Simulation summary

[scalar-relativistic PBE0] free pair of neutral neon and chromium atoms, zero of energy at infinitely separated atoms, lowest electronic state obtained (remark: not checked against measurements): E_int at R = 0.125 Å = 11700.1 eV, E_int at R = 0.15 Å = 8487.5 eV, E_int at R = 0.2 Å = 4842.7 eV, E_int at R = 0.25 Å = 3016.5 eV, E_int at R = 0.3 Å = 2022.9 eV, E_int at R = 0.35 Å = 1428.7 eV
[scalar-relativistic CCSD(T)] free pair of neutral indium and tin atoms, zero of energy at infinitely separated atoms, lowest electronic state obtained (remark: not checked against measurements): E_int at R = 1 Å = 285.9 eV, E_int at R = 1.1 Å = 183.6 eV, E_int at R = 1.2 Å = 117.6 eV, E_int at R = 1.3 Å = 75.44 eV, E_int at R = 1.4 Å = 48.77 eV, E_int at R = 1.5 Å = 31.70 eV
[scalar-relativistic MP2] free pair of neutral niobium and antimony atoms, zero of energy at infinitely separated atoms, lowest electronic state obtained (remark: not checked against measurements; less sure, as one determinant describes the pair poorly): E_int at R = 1.4 Å = 49.12 eV
[scalar-relativistic LDA] free pair of neutral tungsten and osmium atoms, zero of energy at infinitely separated atoms, lowest electronic state obtained (remark: not checked against measurements; lacks spin-orbit coupling, which matters here): E_int at R = 1.1 Å = 160.2 eV, E_int at R = 1.2 Å = 93.61 eV, E_int at R = 1.3 Å = 52.87 eV, E_int at R = 1.4 Å = 27.72 eV, E_int at R = 1.5 Å = 12.39 eV, E_int at R = 1.6 Å = 3.131 eV
[scalar-relativistic CCSD(T)] an isolated pair of neutral Ti and Mo atoms, lowest electronic state found, relative to the separate atoms (remark: not checked against measurements): E_int at R = 0.8 Å = 300.3 eV, E_int at R = 0.9 Å = 173.8 eV, E_int at R = 1 Å = 102.4 eV, E_int at R = 1.1 Å = 60.41 eV, E_int at R = 1.2 Å = 34.80 eV, E_int at R = 1.3 Å = 18.90 eV
[scalar-relativistic LDA] free pair of neutral carbon and nickel atoms, zero of energy at infinitely separated atoms, lowest electronic state obtained (remark: not checked against measurements): E_int at R = 0.35 Å = 940.9 eV, E_int at R = 0.4 Å = 672.0 eV, E_int at R = 0.45 Å = 484.4 eV, E_int at R = 0.5 Å = 348.0 eV, E_int at R = 0.6 Å = 176.9 eV, E_int at R = 0.7 Å = 91.54 eV
[scalar-relativistic CCSD(T)] free pair of neutral nitrogen and tungsten atoms, zero of energy at infinitely separated atoms, lowest electronic state obtained (remark: not checked against measurements): E_int at R = 0.5 Å = 769.9 eV, E_int at R = 0.6 Å = 423.6 eV
[scalar-relativistic CCSD(T)] free pair of neutral silicon and iridium atoms, zero of energy at infinitely separated atoms, lowest electronic state obtained (remark: not checked against measurements; lacks spin-orbit coupling, which matters here): E_int at R = 1.5 Å = 6.613 eV, E_int at R = 1.6 Å = 1.819 eV, E_int at R = 1.8 Å = -3.228 eV, E_int at R = 2 Å = -4.781 eV
[scalar-relativistic r²SCAN] free pair of neutral iodine and platinum atoms, zero of energy at infinitely separated atoms, lowest electronic state obtained (remark: not checked against measurements; lacks spin-orbit coupling, which matters here): E_int at R = 1.2 Å = 136.1 eV, E_int at R = 1.3 Å = 86.62 eV, E_int at R = 1.4 Å = 54.33 eV, E_int at R = 1.5 Å = 33.48 eV, E_int at R = 1.6 Å = 19.93 eV, E_int at R = 1.8 Å = 5.389 eV
[scalar-relativistic MP2] free pair of neutral argon and potassium atoms, zero of energy at infinitely separated atoms, lowest electronic state obtained (remark: not checked against measurements): E_int at R = 0.45 Å = 1071.9 eV, E_int at R = 0.5 Å = 813.2 eV, E_int at R = 0.6 Å = 502.1 eV, E_int at R = 0.7 Å = 331.3 eV, E_int at R = 0.8 Å = 219.0 eV, E_int at R = 0.9 Å = 143.2 eV
[scalar-relativistic ωB97M-V] an isolated pair of neutral Ag and Bi atoms, lowest electronic state found, relative to the separate atoms (remark: not checked against measurements; lacks spin-orbit coupling, which matters here): E_int at R = 1.2 Å = 142.7 eV, E_int at R = 1.3 Å = 92.61 eV, E_int at R = 1.4 Å = 60.09 eV, E_int at R = 1.5 Å = 38.62 eV, E_int at R = 1.6 Å = 24.64 eV, E_int at R = 1.8 Å = 9.449 eV
[scalar-relativistic ωB97M-V] free pair of neutral fluorine and germanium atoms, zero of energy at infinitely separated atoms, lowest electronic state obtained (remark: not checked against measurements): E_int at R = 0.15 Å = 9673.1 eV, E_int at R = 0.2 Å = 5530.4 eV, E_int at R = 0.25 Å = 3526.2 eV, E_int at R = 0.3 Å = 2349.7 eV, E_int at R = 0.35 Å = 1585.0 eV, E_int at R = 0.4 Å = 1099.3 eV
[scalar-relativistic PBE0] free pair of neutral phosphorus and iridium atoms, zero of energy at infinitely separated atoms, lowest electronic state obtained (remark: not checked against measurements; lacks spin-orbit coupling, which matters here): E_int at R = 0.9 Å = 197.5 eV, E_int at R = 1 Å = 121.0 eV, E_int at R = 1.1 Å = 73.68 eV, E_int at R = 1.2 Å = 43.92 eV, E_int at R = 1.3 Å = 24.92 eV, E_int at R = 1.4 Å = 12.91 eV
[scalar-relativistic PBE0] free pair of neutral molybdenum and technetium atoms, zero of energy at infinitely separated atoms, lowest electronic state obtained (remark: not checked against measurements): E_int at R = 1.3 Å = 33.48 eV, E_int at R = 1.4 Å = 17.48 eV, E_int at R = 1.5 Å = 7.842 eV, E_int at R = 1.6 Å = 2.383 eV, E_int at R = 1.8 Å = -1.838 eV, E_int at R = 2 Å = -2.475 eV
[scalar-relativistic LDA] free pair of neutral hydrogen and titanium atoms, zero of energy at infinitely separated atoms, lowest electronic state obtained (remark: not checked against measurements): E_int at R = 0.25 Å = 371.0 eV, E_int at R = 0.3 Å = 254.8 eV, E_int at R = 0.35 Å = 178.5 eV, E_int at R = 0.4 Å = 127.0 eV, E_int at R = 0.45 Å = 91.70 eV, E_int at R = 0.5 Å = 67.25 eV
[scalar-relativistic ωB97M-V] free pair of neutral chromium and zinc atoms, zero of energy at infinitely separated atoms, lowest electronic state obtained (remark: not checked against measurements): E_int at R = 1.2 Å = 37.95 eV, E_int at R = 1.3 Å = 25.56 eV, E_int at R = 1.4 Å = 17.21 eV, E_int at R = 1.5 Å = 11.61 eV, E_int at R = 1.6 Å = 7.844 eV, E_int at R = 1.8 Å = 3.473 eV
[scalar-relativistic r²SCAN] free pair of neutral chlorine and germanium atoms, zero of energy at infinitely separated atoms, lowest electronic state obtained (remark: not checked against measurements): E_int at R = 1.8 Å = -2.452 eV, E_int at R = 2 Å = -3.934 eV
[scalar-relativistic LDA] an isolated pair of neutral Ga and Sr atoms, lowest electronic state found, relative to the separate atoms (remark: not checked against measurements): E_int at R = 0.6 Å = 1052.2 eV, E_int at R = 0.7 Å = 580.3 eV, E_int at R = 0.8 Å = 339.7 eV, E_int at R = 0.9 Å = 210.8 eV, E_int at R = 1 Å = 136.4 eV, E_int at R = 1.1 Å = 90.39 eV
[scalar-relativistic ωB97M-V] an isolated pair of neutral Y and Zr atoms, lowest electronic state found, relative to the separate atoms (remark: not checked against measurements): E_int at R = 0.3 Å = 9658.2 eV, E_int at R = 0.35 Å = 6461.8 eV, E_int at R = 0.4 Å = 4556.8 eV, E_int at R = 0.45 Å = 3298.8 eV, E_int at R = 0.5 Å = 2354.1 eV, E_int at R = 0.6 Å = 1289.0 eV
[scalar-relativistic PBE0] an isolated pair of neutral Be and Cd atoms, lowest electronic state found, relative to the separate atoms (remark: not checked against measurements): E_int at R = 2.6 Å = -0.042 eV
[scalar-relativistic MP2] free pair of neutral lithium and hafnium atoms, zero of energy at infinitely separated atoms, lowest electronic state obtained (remark: not checked against measurements; lacks spin-orbit coupling, which matters here): E_int at R = 2.2 Å = 0.393 eV
[scalar-relativistic LDA] free pair of neutral hydrogen and selenium atoms, zero of energy at infinitely separated atoms, lowest electronic state obtained (remark: not checked against measurements): E_int at R = 0.25 Å = 439.1 eV, E_int at R = 0.3 Å = 287.9 eV, E_int at R = 0.35 Å = 199.0 eV, E_int at R = 0.4 Å = 143.4 eV, E_int at R = 0.45 Å = 106.4 eV, E_int at R = 0.5 Å = 80.36 eV
[scalar-relativistic LDA] an isolated pair of neutral Be and Ta atoms, lowest electronic state found, relative to the separate atoms (remark: not checked against measurements): E_int at R = 0.15 Å = 8658.6 eV, E_int at R = 0.2 Å = 4773.4 eV, E_int at R = 0.25 Å = 2890.9 eV, E_int at R = 0.3 Å = 1881.7 eV, E_int at R = 0.35 Å = 1280.7 eV, E_int at R = 0.4 Å = 894.5 eV
[scalar-relativistic Hartree-Fock] an isolated pair of neutral Zn and Br atoms, lowest electronic state found, relative to the separate atoms (remark: not checked against measurements): E_int at R = 0.25 Å = 10660.7 eV, E_int at R = 0.3 Å = 6993.9 eV, E_int at R = 0.35 Å = 4620.1 eV, E_int at R = 0.4 Å = 3194.8 eV, E_int at R = 0.45 Å = 2302.6 eV, E_int at R = 0.5 Å = 1678.3 eV
[scalar-relativistic r²SCAN] an isolated pair of neutral Be and N atoms, lowest electronic state found, relative to the separate atoms (remark: not checked against measurements): E_int at R = 0.25 Å = 469.8 eV, E_int at R = 0.3 Å = 311.4 eV, E_int at R = 0.35 Å = 214.7 eV, E_int at R = 0.4 Å = 153.6 eV, E_int at R = 0.45 Å = 113.8 eV, E_int at R = 0.5 Å = 86.93 eV
[scalar-relativistic MP2] free pair of neutral cesium atoms, zero of energy at infinitely separated atoms, lowest electronic state obtained (remark: not checked against measurements): E_int at R = 0.9 Å = 549.7 eV, E_int at R = 1 Å = 370.0 eV, E_int at R = 1.1 Å = 258.1 eV, E_int at R = 1.2 Å = 185.4 eV, E_int at R = 1.3 Å = 135.8 eV, E_int at R = 1.4 Å = 100.7 eV
[scalar-relativistic r²SCAN] free pair of neutral germanium and krypton atoms, zero of energy at infinitely separated atoms, lowest electronic state obtained (remark: not checked against measurements): E_int at R = 1.2 Å = 62.61 eV, E_int at R = 1.3 Å = 42.53 eV, E_int at R = 1.4 Å = 28.91 eV, E_int at R = 1.5 Å = 19.65 eV, E_int at R = 1.6 Å = 13.35 eV, E_int at R = 1.8 Å = 6.130 eV
[scalar-relativistic LDA] free pair of neutral germanium and palladium atoms, zero of energy at infinitely separated atoms, lowest electronic state obtained (remark: not checked against measurements): E_int at R = 1.3 Å = 34.92 eV, E_int at R = 1.4 Å = 19.68 eV, E_int at R = 1.5 Å = 10.12 eV, E_int at R = 1.6 Å = 4.127 eV, E_int at R = 1.8 Å = -1.852 eV, E_int at R = 2 Å = -3.831 eV
[scalar-relativistic Hartree-Fock] free pair of neutral magnesium and osmium atoms, zero of energy at infinitely separated atoms, lowest electronic state obtained (remark: not checked against measurements): E_int at R = 0.6 Å = 730.7 eV, E_int at R = 0.7 Å = 430.0 eV, E_int at R = 0.8 Å = 267.6 eV
[scalar-relativistic MP2] free pair of neutral krypton and iridium atoms, zero of energy at infinitely separated atoms, lowest electronic state obtained (remark: not checked against measurements; lacks spin-orbit coupling, which matters here): E_int at R = 1.8 Å = 5.540 eV, E_int at R = 2 Å = 1.913 eV, E_int at R = 2.2 Å = 0.592 eV, E_int at R = 2.4 Å = 0.392 eV, E_int at R = 2.6 Å = 0.203 eV
[scalar-relativistic ωB97M-V] free pair of neutral aluminum and chlorine atoms, zero of energy at infinitely separated atoms, lowest electronic state obtained (remark: not checked against measurements): E_int at R = 0.125 Å = 11141.0 eV, E_int at R = 0.15 Å = 8161.3 eV, E_int at R = 0.2 Å = 4739.9 eV, E_int at R = 0.25 Å = 2979.3 eV, E_int at R = 0.3 Å = 2007.7 eV, E_int at R = 0.35 Å = 1439.1 eV
[scalar-relativistic CCSD(T)] free pair of neutral cadmium and iridium atoms, zero of energy at infinitely separated atoms, lowest electronic state obtained (remark: not checked against measurements; lacks spin-orbit coupling, which matters here): E_int at R = 1.8 Å = 8.538 eV, E_int at R = 2 Å = 2.717 eV, E_int at R = 2.2 Å = 0.538 eV, E_int at R = 2.4 Å = -0.451 eV